According to hybrid DFT (HSE06), a neutral Pt vacancy defect (next to 2 Al and 10 Pt) in Pt7Al (No. 225) (32-atom simulation cell, Al-rich chemical potentials) (remark: doubtful: it includes the strain energy of another functional's geometry) has a formation energy of 0.62 eV.
At the PET-OMat-S (machine-learned potential) level, a neutral Co-on-In antisite in CoNiInSb (No. 51) (32-atom cell, chemical potentials of the pure elements) shows a formation energy of 1.52 eV.
According to MACE-MPA-0 (machine-learned potential), a neutral P-on-Al antisite (site 5 of 5) in InAl5N5P (No. 156) (48-atom cell, chemical potentials of the pure elements) has a formation energy of 4.15 eV.
At the DFT (PBEsol) level, neutral interstitial F in La2CdZnAs2O2 (No. 115) (32-atom cell, chemical potentials of the pure elements) (remark: doubtful: the cell, or its vacuum, may be too small for this result) shows a formation energy of -2.19 eV.
At the r2SCAN+rVV10 level, neutral interstitial H in Hf2TiSnS8 (No. 156) (36-atom cell, chemical potentials of the pure elements) shows a formation energy of 0.94 eV.
At the hybrid DFT (HSE06) level, a neutral N vacancy (next to 5 Hf and 1 Ti) in Hf6TiN7 (R-3) (28-atom cell, from the pure elements) (remark: doubtful: it includes the strain energy of another functional's geometry) shows a formation energy of 3.18 eV.
According to DFT (r2SCAN), a neutral Cu vacancy defect (next to 3 Al and 9 Cu) in Ag2Cu3Al2 (No. 160) (28-atom cell, chemical potentials of the pure elements) has a formation energy of 1.08 eV.
According to hybrid DFT (HSE06), a neutral La vacancy defect in Ba2LaNbO6 (No. 87) (40-atom cell, chemical potentials of the pure elements) (remark: doubtful: it includes the strain energy of another functional's geometry) has a formation energy of 12.72 eV.
At the hybrid DFT (HSE06) level, a neutral Ba vacancy defect (5-fold site) in Ba2S (No. 129) (24-atom simulation cell, S-rich chemical potentials) (remark: doubtful: it includes the strain energy of another functional's geometry) shows a formation energy of -0.43 eV.
According to DFT (PBEsol), a neutral Li vacancy in LiLa2MoO6 (P21/c) (40-atom cell, from the pure elements) has a formation energy of 2.42 eV.
According to optB88-vdW, a neutral Cu vacancy (next to 6 Al, 3 Cu and 1 Ru) in RuCu4Al5 (Cm) (30-atom cell, from the pure elements) (remark: doubtful: it includes the strain energy of another functional's geometry) has a formation energy of 1.06 eV.
According to DFT (PBEsol), a neutral Pd-on-Al antisite in PdNi3Ga3Al (No. 146) (32-atom cell, chemical potentials of the pure elements) has a formation energy of 1.65 eV.
At the optPBE-vdW level, a neutral Zr-on-Hf antisite (site 2 of 4) in Hf4ZrS6Se4 (P3m1) (45-atom cell, from the pure elements) (remark: doubtful: it includes the strain energy of another functional's geometry) shows a formation energy of 0.05 eV.
At the DFT (LDA) level, a neutral Pd vacancy defect in PtPd6Cu (No. 225) (32-atom cell, chemical potentials of the pure elements) (remark: doubtful: it includes the strain energy of another functional's geometry) shows a formation energy of 1.98 eV.
According to SevenNet-l3i5+D3(BJ) (machine-learned potential), a neutral Al vacancy (site 5 of 6) in ScGaAl6N8 (Pm) (32-atom cell, from the pure elements) has a formation energy of 9.75 eV.
According to GAM, a neutral Cu-on-Ga antisite in Mg4CuGa (No. 15) (24-atom cell, chemical potentials of the pure elements) (remark: doubtful: it includes the strain energy of another functional's geometry) has a formation energy of 0.28 eV.
At the SOGGA11 level, a neutral native Co interstitial in Rb2CoSe2 (No. 72) (30-atom cell, chemical potentials of the pure elements) (remark: not the ground state; doubtful: it includes the strain energy of another functional's geometry) shows a formation energy of 1.91 eV.
At the MACE-MPA-0 (machine-learned potential) level, a neutral Mg-on-Al antisite (site 2 of 2) in MgFeRh4Al2 (P4/mmm) (32-atom cell, from the pure elements) shows a formation energy of 1.18 eV.
At the r2SCAN+D3(BJ)-ATM level, a neutral Hf-on-Pt antisite (site 1 of 2) in HfPt4Se10 (No. 164) (45-atom cell, chemical potentials of the pure elements) shows a formation energy of -2.48 eV.
At the r2SCAN+rVV10 level, a neutral Mn-on-Al antisite in Al2MnWO8 (No. 65) (48-atom cell, chemical potentials of the pure elements) shows a formation energy of 2.94 eV.
At the SevenNet-l3i5 (machine-learned potential) level, a neutral Na-on-Sn antisite in Na2CdSnO4 (P2/m) (32-atom cell, from the pure elements) shows a formation energy of 4.63 eV.
According to hybrid DFT (HSE06), a neutral Y-on-Ca antisite in CaYSe2F (No. 129) (30-atom cell, chemical potentials of the pure elements) (remark: doubtful: it includes the strain energy of another functional's geometry) has a formation energy of -1.21 eV.
At the SCAN level, a neutral Al vacancy defect (site 5 of 5) in InAl5Sb6 (No. 6) (24-atom cell, chemical potentials of the pure elements) (remark: doubtful: it includes the strain energy of another functional's geometry) shows a formation energy of 2.82 eV.
At the hybrid DFT (HSE06) level, a neutral Sc vacancy defect in Sc2HfGa5 (No. 107) (64-atom cell, chemical potentials of the pure elements) (remark: doubtful: it includes the strain energy of another functional's geometry) shows a formation energy of 2.32 eV.
According to BEEF-vdW, a neutral Ag vacancy defect (next to 2 Ag, 6 Ca and 1 Sr) in SrCaAg2 (No. 51) (32-atom cell, chemical potentials of the pure elements) (remark: doubtful: it includes the strain energy of another functional's geometry) has a formation energy of 0.81 eV.
According to BEEF-vdW, a neutral Zr vacancy defect (site 2 of 2) in Zr3In (No. 139) (36-atom simulation cell, Zr-rich chemical potentials) (remark: doubtful: it includes the strain energy of another functional's geometry) has a formation energy of 2.04 eV.
At the hybrid DFT (HSE06) level, a neutral N vacancy defect (site 1 of 3) in WMo5N3 (No. 156) (36-atom cell, chemical potentials of the pure elements) (remark: doubtful: it includes the strain energy of another functional's geometry) shows a formation energy of 1.50 eV.
According to hybrid DFT (HSE06), a neutral In vacancy defect (11-fold site) in Zr2In9 (No. 147) (33-atom simulation cell, In-rich chemical potentials) (remark: doubtful: it includes the strain energy of another functional's geometry) has a formation energy of 0.34 eV.
According to DFT (r2SCAN), a neutral Ga vacancy (site 2 of 3) in Ba2Pt3PdGa4 (C222) (30-atom cell, from the pure elements) has a formation energy of 1.41 eV.
According to DFT (r2SCAN), a neutral Fe vacancy defect in MnFeCo2Ni4 (No. 99) (32-atom cell, chemical potentials of the pure elements) has a formation energy of 2.31 eV.
At the r2SCAN+D4+SOC level, a neutral Ga vacancy defect (next to 2 Ga) in La3Ga3Al (No. 2) (28-atom cell, chemical potentials of the pure elements) (remark: doubtful: it includes the strain energy of another functional's geometry) shows a formation energy of 2.35 eV.
According to PET-OMAD-S (machine-learned potential), a neutral Sn vacancy defect in SnSb3 (No. 25) (32-atom simulation cell, Sn-rich chemical potentials) has a formation energy of 1.33 eV.